Calculated properties

an N vacancy near the interface of Si2N2O on Si(001), 1.7 Å into the amorphous Si2N2O from interface 2, at a site bonded to 3 Si | HSE06 (remark: one site in one model) | total spin magnetisation in charge state +1: 0.00 μB | closest Si–Si distance across the vacancy at charge +1: 2.38 Å
In-Ga-Zn oxide (amorphous, 2:1:1 metal atomic ratio), O atom (neighbours Ga at 1.82 Å (which has 4 O), In at 2.23 Å (6 O), In at 2.24 Å (5 O), Zn at 2.44 Å (5 O)), melt-quench model no. 2, without defects, 1 eV smearing, energy calibration from the experimental ZnO peak position | r2SCAN with a full core hole (remark: not checked against measurements; a learned potential made the glass) | cross section at the 1st of 2 maxima in the O K-edge NEXAFS spectrum: 1.10 Mb | σ_peak (O K-edge, 2nd of 2 peaks): 0.71 Mb
an O vacancy holding two H in amorphous InGaZnO4 of low density (4.75 g/cm³), mean over sites | HISS + transition-state theory with r2SCAN prefactors (remark: a learned potential made the glass; not checked against measurements; a larger cell would probably lower r2SCAN's barrier at some sites) | log10 rate constant (s⁻¹) for the lowest-barrier formation of H2 from two metal-bound H, q = 0, T = 100 °C: -6.5 | log10 rate constant (s⁻¹) for the lowest-barrier formation of H2 from two metal-bound H, q = 0, T = 250 °C: -0.8 | log10 rate constant (s⁻¹) for the lowest-barrier formation of H2 from two metal-bound H, q = 0, T = 400 °C: 2.4
atomic F on the Rh(111) surface, the most weakly bound atom of an adsorbed layer of 10.6 F atoms/nm² (6 per cell), with the others left on the surface, most stable site | rev-vdW-DF2 | maximal host-lattice displacement u_max produced jointly by all F atoms in the cell: 0.05 Å | lattice distortion energy of the host per cell, induced by all F atoms together: 0.13 eV
ordinary Ga–O bond in the vicinity of the interface of amorphous Al2O3 on amorphous In3GaZn2O8, 0.4 Å into the amorphous Al2O3 from interface 1, total charge 0, reaction: Ga-O + HF → Ga-F + H-O | RPBE (remark: one path at one site in one model; the end is hardly a minimum; not checked against measurements) | final-state energy on the reaction path, measured from the unreacted neutral site and isolated HF: 1.14 eV
a free-standing (100) film of 8 cation layers cut from tetragonal (P42/nmc) Hf0.5Zr0.5O2, indexed on a 3.6 × 3.6 × 5.2 Å cell, Hf and Zr in alternate planes, with 4 H2O taken up on each face per 37 Å² cell | r2SCAN on r2SCAN+rVV10 geometries (remark: not checked against measurements) | energy above the monoclinic bulk (space group P21/c), with H2O referenced to the free molecule at 0 K: -37.8 meV per cation | energy of the parent bulk crystal relative to the bulk monoclinic (P21/c) phase: 113.7 meV per cation
gas-phase ion-pair formation e⁻ + YMe2(OH) → YMe(OH)⁺ + CH3⁻ + e⁻ | PBE0-D3(BJ)//ωB97X-D3(BJ) (remark: not checked against measurements) | thermodynamic threshold (T = 0 K): 8.39 eV
substitutional Nb on the Li site at the 180° (11-20) domain wall of LiTaO3 (R3c), on the Y wall with the defect in charge state +4 at (0.25, 0.25, 0.25) of the paraelectric parent's rhombohedral cell, one defect every 81 Å² of wall | r2SCAN+rVV10 (remark: not checked against measurements; the periodic cell distorts the wall's potential step; uncorrected for its images' field, which can attract the wall) | activation energy for the domain wall to step through the defect (easier direction): 1.050 eV | Eb (wall step through the defect, harder direction): 1.069 eV | largest overall uphill energy for the domain wall to get past the defect, easier of the two directions: 1.069 eV | ΔE_barrier for the DW to pass the defect, overall, harder direction: 1.113 eV
bcc tungsten (110) junction containing 7 chlorine atoms per square nanometre at the interface, written bottom/top, parallel close-packed rows | r2SCAN (remark: an idealized interface; a lower structure may exist) | Q_Bader/A of the Cl: -5.3 e/nm²
ZrO2 (No. 137), Sn_Zr defect, each chemical potential set to the energy per atom of the pure element | HSE06 (remark: a hybrid suits this metal reservoir poorly; not checked against measurements) | defect formation energy with EF halfway between the VBM and CBM: 6.22 eV | stable charge state q at midgap EF: 0.00 e | E_f(q = 0, EF = E_VBM): 6.22 eV | E_f(q = -2, EF = E_VBM): 15.09 eV
Mn at the Σ27 (115)[1-10] symmetric tilt grain boundary in fcc Cu, substituting for Cu, 3.01 solute atoms per nm² | LDA (remark: may depend on the cell's size) | μ(Mn solute): 3.38 μB
dissociative (e,2e) reaction of gas-phase SnCl(OH)3 leading to neutral Sn(OH)3 and the Cl⁺ ion | B2GP-PLYP-D3(BJ)//ωB97X-D3(BJ) (remark: not checked against measurements) | thermodynamic threshold (T = 0 K): 16.57 eV
hafnon (HfSiO4), Si_Hf defect, charge -1, spin 1/2, about C1 symmetry, nucleus: O with 1 Si at 1.60 Å and 1 Hf at 2.15 Å, 2.41 Å from the atom with the most spin | HSE06 | ¹⁷O Fermi contact term: -92.6 MHz | axial component of the ¹⁷O hyperfine tensor, (A∥ − A_iso)/2: -7.91 MHz | ¹⁷O quadrupolar coupling constant CQ: 2.73 MHz | EFG asymmetry parameter η: 0.80 | spin-up minus spin-down electron count in the atom's Voronoi cell: 0.065 electrons | local s-channel spin population (PAW-sphere projection): 0.010 electrons
gas-phase reaction Si(SiCl3)(OMe)3 → Si(OMe)3 + SiCl3 | CCSD(T)//PBE0-D3(BJ) | ΔH_diss(298 K) of the bond: 347.3 kJ/mol
monoclinic HfO2, N_O defect, O site with Hf coordination number 3 and average bond distance 2.08 Å, supercell moment 0 μB for charge +3, 1 μB for charge +2, metastable atomic arrangement for charge +2 | r2SCAN (remark: one charge is never the lowest (negative U); a lower electronic state was found; one vibration describes it poorly; such values missed their lab check) | Huang–Rhys factor in charge state +3, starting from the geometry of charge state +2: 22 | effective phonon frequency ħΩ for charge state +3 in the +3/+2 configuration coordinate diagram: 55 meV | Huang–Rhys factor in charge state +2, starting from the geometry of charge state +3: 110 | effective phonon frequency ħΩ for charge state +2 in the +3/+2 configuration coordinate diagram: 32 meV
reaction Ir(EtCp)(cod)* → Ir(cod)* + (EtCp)* on Ir(111) precovered with 5.6 NH per nm², 1.61 nm² cell, cod: 1,5-cyclooctadiene | harmonic transition-state theory on rev-vdW-DF2 (remark: this method missed its lab check on clean surfaces' barriers; the layer has a lower arrangement that the search missed; the layer rearranges into a higher form than its reference, and a lower one may exist; the search may have missed a lower arrangement of the layer; the path may rise further; only an estimate, as no saddle converged; may be too fast, as any rise to the separated fragments isn't counted) | log10 k_fwd (s⁻¹) at 200 °C: -8.7 | log10 k_fwd (s⁻¹) at 300 °C: -5.0 | log10 k_fwd (s⁻¹) at 400 °C: -2.4 | log10 of the unblocked reaction probability per gas-surface encounter at 300 °C (no blocking by the layer): -14.1
clean alpha-Al2O3 (0001), ordered monolayer of the carboxylic acid C9H18O2 (R-COOH → RCOO* + H*, R = octyl, H* on a surface anion), coverage 3.41 molecules nm⁻², 2 per surface cell | optB88-vdW on rev-vdW-DF2 geometries (remark: this kind of calculation missed its lab check; such changes were mostly too negative) | work function shift relative to the uncoated surface, from the vacuum potential step in the absence of band bending: -0.78 eV
Mg2Rh5GeB2 (P4/mbm), r2SCAN structure | r2SCAN + Boltzmann transport with a constant relaxation time (remark: this method missed its lab check on Hall coefficients for a constant mean free path) | ordinary low-field Hall coefficient RH for B ∥ a at 295 K (negative for electrons): 11.2 ×10⁻¹⁰ m³/C | ordinary weak-field Hall coefficient at 295 K with the field along the c axis (negative for electron-like carriers): 7.21 ×10⁻¹⁰ m³/C | directionally averaged low-field Hall coefficient R0 at T = 295 K: 9.90 ×10⁻¹⁰ m³/C
pristine Ru(0001), C atom (bonded to 2 H, O and C) of intact adsorbed EtOH, 0.99 nm⁻² coverage | RPBE ΔSCF on r2SCAN+rVV10 geometries | C 1s XPS peak position on a Fermi-referenced binding-energy scale calibrated with one measured line: 286.26 eV
diffusion of the interstitial C in bulk CsCl-type NiAl | r2SCAN (remark: not checked against measurements) | migration energy barrier: 0.43 eV
amorphous Ga-Zn oxide (Ga:Zn = 2:1), Ga atom (neighbours O at 1.82, 1.83, 1.83 and 1.85 Å; nearest metal Zn at 3.03 Å; 4.66 Å from the defect) at an O vacancy holding one H (charge 0; as H on metal; the missing O was bonded to 3 Ga; nearest metals Ga at 1.7 Å, Ga at 1.7 Å, Ga at 2.0 Å, Ga at 3.3 Å and Zn at 3.4 Å) | HSE06 on r2SCAN geometries (remark: not checked against measurements; a learned potential made the glass; this method's Ga and In couplings were 30 to 70% too small in two measured radicals; the isotropic part lacks core polarization; this form is never the stable one in HSE06) | a_iso for ⁶⁹Ga: 37.2 MHz | smallest-magnitude principal value of the ⁶⁹Ga hyperfine tensor: 35.2 MHz | gallium-69 principal hyperfine parameter A of intermediate magnitude: 35.6 MHz | ⁶⁹Ga hyperfine coupling Azz (largest-magnitude principal value): 40.7 MHz
single gas-phase pair of neutral Mo and Cd atoms, lowest-lying state found, central collision (b = 0), energy in the centre-of-mass frame | scalar-relativistic ωB97M-V (remark: not checked against measurements) | apsis of the collision at 1 eV: 2.323 Å | apsis of the collision at 3 eV: 2.103 Å | apsis of the collision at 10 eV: 1.803 Å | apsis of the collision at 30 eV: 1.504 Å | apsis of the collision at 100 eV: 1.184 Å | apsis of the collision at 300 eV: 0.931 Å
GaN (No. 186), WZ, [2-1-10] compression, other σij = 0 | r2SCAN (remark: not checked against measurements; in r2SCAN an instability sets in before the peak; the crystal gives way abruptly) | ideal compressive strength (first maximum of the true stress): 161.5 GPa | engineering compressive strain at the ideal compressive strength: 27.4 %
In-Ga-Zn oxide (amorphous, 2:1:2 metal atomic ratio), O atom (bonded to 2 In and 2 Zn; 3.02 Å from the defect) at an O vacancy holding one H (charge -1; as H on metal; the missing O was bonded to 1 In, 1 Ga and 1 Zn; nearest metals Ga at 1.8 Å, Zn at 2.0 Å, In at 2.5 Å, Zn at 3.0 Å and Zn at 3.3 Å) | r2SCAN (remark: not checked against measurements; a learned potential made the glass; it may ionize in a larger cell; metals trap two of the electrons, and in HSE06 such forms are almost never as stable as charge +1; includes a lasting rearrangement of the glass; without the cell's charged background, about 0.2 eV higher per unit of positive charge; with the core hole its sign may differ) | initial-state ΔBE(O 1s) vs. the O mean in the defect-free film: 0.12 eV | initial-state O 1s core-level binding energy shift relative to the same atom in the defect-free structure: -0.03 eV
the gas-phase reaction La(NHtBu)3 → La(NHtBu)2 + NHtBu | CCSD(T)//PBE0-D3(BJ) (remark: not checked against measurements) | ΔH_diss(298 K) of the bond: 367.7 kJ/mol
aqueous-phase oxidation of Ge(OH)3-SiH3 (a model cluster for SiGe) with H2O2 at the Ge-Si bond, 3 more waters included explicitly, 1 mol dm⁻³ etchant, oxidation proceeds stepwise | ωB97M-V/C-PCM//B3LYP-D4 (remark: this method missed its lab check; the change with temperature is unreliable; ωB97M-V's barriers for Ge and SiGe are far above those from measured etch rates) | decadic logarithm of the Eyring–Polanyi rate per bond in s⁻¹ at 80 °C with etchant at 1 mol dm⁻³: -2.4
amorphous In-Ga-Zn oxide (In:Ga:Zn = 2:2:1), O atom (bonded to 2 In and 2 Ga; 3.67 Å from the defect) at interstitial H (charge -1; as H on metal; nearest metals Ga at 1.8 Å, In at 2.0 Å, In at 2.7 Å, In at 3.0 Å and Ga at 3.0 Å) | r2SCAN (remark: not checked against measurements; a learned potential made the glass; usually not the lowest form at this charge; without the cell's charged background, about 0.2 eV higher per unit of positive charge; with the core hole its sign may differ) | initial-state ΔBE(O 1s) vs. the O mean in the defect-free film: 0.26 eV | initial-state O 1s core-level binding energy shift relative to the same atom in the defect-free structure: -0.31 eV
clean Si(001)-2×1, band of the Si-H stretch of SiH bonded to C and two Si (one mode per cell) at the reacting site after the step Si2H6(g) → Si2H5* + H* (at the two atoms of one dimer (bare Si and bare C)), 2.4 nm² cell | r2SCAN+rVV10 (remark: the product may have lower forms) | bond length averaged over the stretching bonds: 1.492 Å | Cartesian interatomic force constant along the bond: 16.0 eV/Å²
LaPdSb (No. 194), r2SCAN-relaxed structure | LAK (remark: without dispersion, so weakly bound layers or chains may lie too far apart) | ρλ along the a axis at constant λ: 103 ×10⁻¹⁶ Ω m² | resistivity–mean free path product for transport along c, constant-λ approximation: 383 ×10⁻¹⁶ Ω m² | resistivity-mean free path product ρλ in the constant-λ approximation (from the orientationally averaged conductivity): 136 ×10⁻¹⁶ Ω m²
reaction CHCl⁺(g) → CCl(g) + H⁺(g) | ωB97M-V//ωB97X-D3(BJ) (remark: not checked against measurements) | energy of dissociation at 0 K: 7.68 eV
aqueous cleavage of the Al-N bond of [Al(OH)3-NH2]⁻ (a cluster model of AlN in an alkali) by HF with H3O⁺, route starting with metal binding of the new group, in 1 M pre-associated etchant with 3 extra explicit solvent waters | ωB97M-V/SMD//B3LYP-D4 (remark: this method missed its lab check; the metal has fewer neighbors than in many solids, so may react far more easily than its film; the metal may hold too few waters; ωB97M-V's barriers on metals are below measured ones) | gas-phase electronic contribution to ΔG‡ at 25 °C: 8.3 kJ/mol | solvation part of ΔG_act (continuum model, T = 25 °C): 35.8 kJ/mol | ZPE part of the Gibbs barrier (25 °C): -11.3 kJ/mol | thermal enthalpy part of the Gibbs energy barrier at 25 °C: 2.0 kJ/mol | −TΔ‡S (25 °C): -6.8 kJ/mol
the Si vacancy on Si-terminated MnP-type PdSi(011), ideal cut, lowest-energy termination | r2SCAN (remark: this method missed its lab check on pure metals' adatoms; this ideal face wouldn't be stable in equilibrium) | migration energy perpendicular to [100]: 1.24 eV | activation energy for diffusion perpendicular to [100] (formation + migration), stoichiometric crystal at 300 °C: 1.52 eV